At the transition-state theory on r²SCAN+rVV10 (no better than guessing on published processes) level, the initial uptake of tricarbonyl(2,3-dimethylbutadiene)ruthenium after the inhibitor (dimethylamino)trimethylsilane (100 Pa; a layer with a one-molecule gap in each cell wherever it stays) on bare Ru(0001) versus amorphous Si₃N₄ with 4.3 NH₂ and 4.3 NH per nm² (p_precursor = 10 Pa) (remark: this method missed its lab check on sticking probabilities; first steps on ideal surfaces, not a film's selectivity; one patch of a glass that a learned potential made; the slab has a lower form; this approach missed its lab check on selectivity; uptake on Ru(0001) may be too high) shows a log10 of the uptake rate on Ru(0001) over that on Si3N4 (150 °C) of 17.0, a log10 of the uptake rate on Ru(0001) over that on Si3N4 (250 °C) of 14.6 and a log10 of the uptake rate on Ru(0001) over that on Si3N4 (350 °C) of 12.9.